With ωB97X-D3(BJ), we obtain for gaseous FeF(CO)2⁺ (quintet, cation of: dicarbonylfluoroiron) a Hirshfeld atomic charge of Fe of 0.65 e, a Hirshfeld atomic charge of F of -0.24 e, a stockholder (Hirshfeld) charge on each carbon monoxide ligand of 0.29 e, a Hirshfeld Nα − Nβ for the Fe atom of 3.62, a Hirshfeld Nα − Nβ for the F atom of 0.26 and a Hirshfeld spin per CO of 0.06. Calculations on gaseous FeCp(OH)⁺ (quartet, cation of: (cyclopentadienyl)(hydroxo)iron) with ωB97X-D3(BJ) (remark: a ground state's spin is unsure) yield a Hirshfeld atomic charge of Fe of 0.54 e, a Hirshfeld partial charge on the cyclopentadienyl (Cp) ligand of 0.57 e, a Hirshfeld charge on the OH ligand of -0.11 e, a Hirshfeld Nα − Nβ for the Fe atom of 3.14, a sum of Hirshfeld atomic spin populations over the Cp ligand of -0.34 and a Hirshfeld ρs(OH ligand) of 0.20. Calculations on gaseous Fe(CO)3(NCMe) (name: (acetonitrile)tricarbonyliron) with ωB97X-D3(BJ) yield a Hirshfeld atomic charge of Fe of 0.00 e, a stockholder (Hirshfeld) charge on each carbon monoxide ligand of -0.08 e, a Hirshfeld charge on the acetonitrile ligand of 0.23 e, a Hirshfeld Nα − Nβ for the Fe atom of 1.91, a Hirshfeld spin per CO of -0.01 and a Hirshfeld spin population on the acetonitrile ligand of 0.11. With ωB97X-D3(BJ), we obtain for gaseous FeCl3 (name: iron trichloride) a Hirshfeld atomic charge of Fe of 0.52 e, a per-atom Cl Hirshfeld charge of -0.17 e, a Hirshfeld Nα − Nβ for the Fe atom of 4.06 and a Hirshfeld spin density on each chlorine atom of 0.31. Calculations on gaseous FeBr(CO)4 (name: bromotetracarbonyliron) with ωB97X-D3(BJ) yield a Hirshfeld atomic charge of Fe of -0.01 e, a Hirshfeld atomic charge of Br of -0.23 e, a least positive Hirshfeld partial charge among the CO ligands of 0.03 e, a highest sum of the C and O Hirshfeld charges within one carbonyl ligand of 0.07 e, a Hirshfeld Nα − Nβ for the Fe atom of 0.90 and a Hirshfeld Nα − Nβ for the Br atom of 0.06. Calculations on gaseous FeOCl (name: chlorooxoiron) with ωB97X-D3(BJ) (remark: a ground state's spin is unsure) yield a Hirshfeld atomic charge of Fe of 0.65 e, a Hirshfeld atomic charge of O of -0.36 e, a Hirshfeld atomic charge of Cl of -0.29 e, a Hirshfeld Nα − Nβ for the Fe atom of 4.04, a Hirshfeld Nα − Nβ for the O atom of 0.86 and a Hirshfeld Nα − Nβ for the Cl atom of 0.10. Calculations on gaseous FeF3⁺ (quintet, cation of: iron trifluoride) with ωB97X-D3(BJ) yield a Hirshfeld atomic charge of Fe of 1.09 e, a minimum Hirshfeld charge on a single F atom of -0.05 e, a max. Hirshfeld charge on one F atom of 0.00 e, a Hirshfeld Nα − Nβ for the Fe atom of 3.33, a minimum F atomic spin population (Hirshfeld) of 0.22 and a highest fluorine atomic spin population (Hirshfeld) of 0.23. Calculations on gaseous FeF(CO)⁻ (triplet, anion of: carbonylfluoroiron) with ωB97X-D3(BJ) yield a Hirshfeld atomic charge of Fe of -0.10 e, a Hirshfeld atomic charge of F of -0.43 e, a Hirshfeld charge of the carbonyl ligand of -0.47 e, a Hirshfeld Nα − Nβ for the Fe atom of 2.56, a Hirshfeld Nα − Nβ for the F atom of 0.04 and a Hirshfeld fragment spin population ρ_spin of the carbonyl ligand of -0.59.